[TASK on r²SCAN geometries] ZnO (space group P6_3mc) doped with 8.8×10²⁰ cm⁻³ of H replacing 2.08% of the O atoms, regular array of uncharged dopant atoms, r2SCAN-optimized cell of the undoped host, site point group 3m, spin-orbit effects omitted (remark: not checked against measurements; another form is close in energy, and other methods may prefer it): band velocity relative to the undoped band's (corrected for the array's band folding, at the Fermi surface) = 0.90, spectral weight kept by the unfolded band (at the Fermi surface) = 90 %, share of the band on H (at the Fermi surface) = 0.6 %, share of the band on the replaced atom before doping (at the Fermi surface) = 1.1 %
[ωB97M-V//ωB97X-D3(BJ)] Cl⁻ formation from gaseous InCl(NH2)2 by electron-induced ion-pair dissociation, leaving In(NH2)2⁺ (remark: not checked against measurements): thermochemical threshold energy at 0 K = 7.14 eV
[r²SCAN+rVV10] amorphous InGaZnO4 film surface with an areal OH density of 6.9/nm², tetrakis(dimethylamido)hafnium adsorbed, 1.16 nm² of surface per supercell (remark: a lower, reacted state exists; one patch of a glass that a learned potential made; the slab has a lower form): change in the cell's dipole moment on adsorption (positive if its positive end points outward) = 0.23 e Å, zero-point correction to the adsorption energy = 0.11 eV, harmonic entropy of adsorption (250 °C, 1 bar) = -289 J/(mol K)
[scalar-relativistic MP2] isolated system of one neutral manganese atom and one neutral tellurium atom, lowest-energy electronic solution found, vs. two non-interacting atoms (remark: not checked against measurements): interaction energy (0.3 Å apart) = 8218.6 eV, interaction energy (0.35 Å apart) = 5554.5 eV, interaction energy (0.4 Å apart) = 3897.0 eV, interaction energy (0.45 Å apart) = 2820.0 eV, interaction energy (0.5 Å apart) = 2050.2 eV, interaction energy (0.6 Å apart) = 1101.3 eV
[B2GP-PLYP-D3(BJ)//ωB97X-D3(BJ)] gaseous MoO(OEt)⁻, triplet, anion of: ethoxooxomolybdenum (remark: the singlet is spin-contaminated, so the true gap is probably about twice this): electronic energy of the singlet relative to the triplet = 0.28 eV
[scalar-relativistic LDA] an isolated pair of neutral C and Ta atoms, lowest electronic state found, head-on collision, by centre-of-mass energy (remark: not checked against measurements): distance of closest approach (at 300 eV) = 0.635 Å, distance of closest approach (at 1000 eV) = 0.4362 Å, distance of closest approach (at 3000 eV) = 0.290 Å
[HSE06 (partly with r²SCAN force constants) + T-matrix and Boltzmann transport] cubic boron monoarsenide, Ti_B defect, q = 0, S = 1/2, Ti displaced from the lattice site, akin to an interstitial–vacancy complex, defect density 1e20 cm⁻³ (remark: the same calculation in r2SCAN missed its lab check; leaves out scattering by the defect's spin or reorientation; rough, as its electronic state depends on the k-points): lattice thermal conductivity at 200 K = 116 W/(m K), lattice thermal conductivity at 400 K = 70.0 W/(m K), lattice thermal conductivity at 600 K = 55.5 W/(m K)
[r²SCAN+rVV10] periodic (111) heterostructure of alternating SrTiO3 and BaTiO3 perovskite layers, alternating 2 and 2 cation planes, zero stress (remark: not checked against measurements): energy relative to 0.5 perovskite SrTiO3 + 0.5 perovskite BaTiO3 = 27.6 meV per formula unit
[LC-ωPBE-D3(BJ)/SMD//B3LYP-D4] the aqueous reaction SiF(NHSiH3)3 + NH2OH → SiF(ONH2)(NHSiH3)2 + SiH3(NH2), undissociated molecules at 1 mol/L in pure water, no explicit solvent (remark: checked against only a few measurements): Gibbs energy of reaction at 25 °C = -12.7 kJ/mol
[r²SCAN+rVV10//rev-vdW-DF2] the reaction MoI* + H* → Mo* + HI* on Si-terminated hexagonal MoSi2(10-11) (remark: the same calculation in rev-vdW-DF2 missed its lab check; the top lies below the separated reactants or products): activation barrier from the separately adsorbed reactants = 2.62 eV
[transition-state theory on ωB97M-V//r²SCAN+rVV10] amorphous SiO2 film surface with an areal OH density of 4.1/nm², reaction O-[C5H13O2Si]* + Hf(NMe2)4 → O-Hf(NMe2)3* + [C5H13O2Si]NMe2 (Hf(NMe2)4 = tetrakis(dimethylamido)hafnium) at a full inhibitor layer of trimethoxy(propyl)silane (bound by Si(nPr)(OMe)3 + H* → SiC5H13O2* + CH4O; 2.8 per nm²), less one molecule per cell,, surface cell area 1.45 nm², p = 10 Pa (remark: not checked against measurements; an unconfirmed saddle; one patch of a glass that a learned potential made; the slab has a lower form; with estimated vibrations): log10 of the rate constant of the reaction from the adsorbed state in s⁻¹ (250 °C) = -6.9
[PBE0-D3(BJ) on r²SCAN+rVV10 geometries] amorphous SiO2 with one OH group to six Si (modelled as Si36O75H6), one He atom (remark: not checked against measurements; the glass is a bond-switching model): solution energy at the lowest site (from the free gas, negative if bound, median over 5 cells) = -0.05 eV
[r²SCAN+rVV10] P21/c phase of ZrO2, at zero stress (remark: not checked against measurements): Hill bulk modulus = 170 GPa, Hill shear modulus = 93 GPa
[HISS] Ge vacancy near the pseudomorphic Si0.5Ge0.5/Si(001) interface, at a depth of 7.8 Å in the Si0.5Ge0.5 from interface 1, with 2 Ge + 2 Si as nearest neighbors (remark: one site in one model; a nearby site is lower; a lower state of another sort isn't counted; the same calculation in HSE06 missed its lab check): transition level above valence band of Si0.5Ge0.5 (0/-1) = 0.50 eV, transition level above valence band of Si0.5Ge0.5 (-1/-2) = 0.72 eV
[r²SCAN+rVV10] polar orthorhombic (Pca21) ZrO2 with Ba on 3.12% of the cation sites and compensating vacancies on 1.56% of the O sites, (001) film, -3% biaxial strain, Zr31BaO63 SQS cell, single domain, axis 1 = long axis, axis 3 ∥ P (fluorite reference) (remark: functionals disagree widely): clamped-ion piezoelectric constant e33 = 0.65 C/m², internal-strain part of the piezoelectric constant e33 = -1.34 C/m²
[r2SCAN] cubic AlMo3 [Pm-3n, cubic], Al_Mo defect: relaxation volume (216-site supercell) = 0.7 Å³, distance from the defect atom to the nearest Mo atom = 2.53 Å, Bader charge of the Al defect atom = 1.44 e
[ωB97M-V//ωB97X-D3(BJ)] gaseous LaCl2(SMe), name: dichloro(methanethiolato)lanthanum: La 5d share of the extra electron's orbital in the relaxed anion = 45 %, La 6s share of the extra electron's orbital in the relaxed anion = 40 %, share of the extra electron's orbital in the relaxed anion that lies outside the free atoms' occupied shells = 14 %, root-mean-square radius of the extra electron's orbital in the relaxed anion = 2.4 Å
[RPBE//rev-vdW-DF2] CH2CCHCCH2* on Al/Ni-terminated NiAl(110) (remark: the same calculation in rev-vdW-DF2 missed its lab check): formation energy (against CH4(g) and H2(g)) = 7.62 eV
[scalar-relativistic r²SCAN] isolated system of one neutral beryllium atom and one neutral gallium atom, sign convention: + for a positive Ga end, state: lowest found: dipole moment (0.35 Å apart) = -1.38 D, dipole moment (0.4 Å apart) = -1.70 D, dipole moment (0.45 Å apart) = -2.00 D, dipole moment (0.5 Å apart) = -2.06 D, dipole moment (0.6 Å apart) = -1.29 D, dipole moment (0.7 Å apart) = 0.36 D
[DD-PBE0 on HSE06 geometries] alpha-aluminum(III) oxide [R-3c, rhombohedral], Fe_i defect, charge state +1, total spin 3/2, approximate point group Ci (-1): net spin on all the Al atoms = -0.03 electrons, net spin on all the Fe atoms = 2.80 electrons, net spin on all the O atoms = 0.24 electrons
[optB88-vdW//rev-vdW-DF2] scission of surface-bound Ti(NH2)F into surface-bound TiF and NH2 on the N/Ti termination of TiN(100) (remark: the same calculation in rev-vdW-DF2 missed its lab check; the saddle is mainly another motion than the bond's breaking; the top lies below the separated reactants or products): activation barrier from the adsorbed reactant = 1.89 eV
[r²SCAN-D4//ωB97X-D3(BJ)] gaseous SiF3(OSiH3), name: trifluoro(siloxy)silane (remark: not checked against measurements): vertical ionization energy = 11.77 eV, adiabatic ionization energy = 10.96 eV
[r²SCAN on PBEsol geometries] TaN [P-6m2], randomly placed Al atoms on Ta sites, 2.9 per 100 lattice sites, or 6% of the Ta sites: rough share of the projected density of states at the Fermi level (on Ta) = 88 %, rough share of the projected density of states at the Fermi level (on N) = 10 %, rough share of the projected density of states at the Fermi level (on Al) = 1 %
[PBE0-D3(BJ)//ωB97X-D3(BJ)] gas-phase dissociative electron attachment e⁻ + Mg(OH)(OtBu) → Mg(OtBu) + OH⁻ (remark: not checked against measurements): thermochemical threshold energy at 0 K = 2.79 eV